r²SCAN + T-matrix and Boltzmann transport run on GaP (gallium phosphide), substitutional F impurity at the P site (F_P), 1×10²⁰ cm⁻³ defects in the +2 charge state, F displaced from the lattice site on relaxation, without phonon–carrier scattering (remark: this method missed its lab check on dopants that give free carriers; the defect's scattering is probably a little low) finished: lattice thermal conductivity at 200 K = 39.8 W/(m K), lattice thermal conductivity at 400 K = 23.1 W/(m K), lattice thermal conductivity at 600 K = 17.0 W/(m K)